DFT results

Compound  Method  Remark  Place-exchange energy with a surface atom [eV]
Zr_1 on Al(100)  r2SCAN+rVV10  -  -1.699
single tungsten adatom on Ta(110) whose surface layer is a quarter Ga  r2SCAN+rVV10  the added element's arrangement is assumed  -1.518
single tungsten adatom on Cu(111) whose surface layer is a quarter Ru  PBEsol  the adatom is metastable, as it's lower once it enters or rearranges the surface; the added element's arrangement is assumed  -2.190